Computed values

We ran HSE06 on Cd$_{3}$HgS$_{2}$Te$_{2}$ (P3m1, No. 156) and found that its computed E$_{g}$ (direct) is 0.231 eV.
When Ag$_{2}$S$_{2}$SiTe$_{2}$Zn (C2, No. 5) is calculated with MACE-MPA-0 (machine-learned potential), the E$_{f}$ is -0.31 eV/atom.
When Cd$_{2}$MgO$_{6}$Zn$_{3}$ (P3m1, No. 156) is calculated with MN15-L, the hole conductivity effective mass (directional harmonic mean) is 0.526 m₀.
We ran HSE06 on Al$_{2}$LuN$_{3}$ (Imm2, No. 44) and found that its cell parameter a is 3.250 angstrom, its length of lattice vector b is 9.936 angstrom, its lattice parameter c is 4.554 angstrom, its ρ is 6.119 g/cm³ and its mean distance to the closest neighbouring atom is 1.936 angstrom.
When BeZnGe2As4 (I-4) (+0.5% uniaxial strain along [110]) is calculated with SevenNet-l3i5+D3(BJ) (machine-learned potential) (remark: without LO-TO splitting), the highest Γ-point phonon frequency is 514 1/cm.
When Br$_{3}$H$_{2}$ITl$_{2}$ (Fmm2, No. 42) is calculated with PBEsol, the ⟨ε$_{∞}$⟩ is 5.001 and the long-wavelength index of refraction (isotropic average) is 2.236.
We ran PBEsol on LaPd$_{3}$Si (P4mm, No. 99) and found that its bulk resistivity × MFP, basal plane is 19.29 10⁻¹⁶ Ω m², its bulk resistivity × MFP, c direction is 10.85 10⁻¹⁶ Ω m², its ν$_{VRH}$ is 0.354, its aggregate compressional wave velocity V$_{P}$ is 4.595 km s⁻¹, its transverse sound velocity v$_{t}$ of the polycrystalline aggregate is 2.184 km s⁻¹ and its Debye temperature (elastic) is 277.8 K.
When Ag2HgGeS2Te2 (Fmm2) is calculated with LAK (remark: doubtful: it includes the strain energy of another functional's geometry), the E$_{f}$ is -0.19 eV/atom.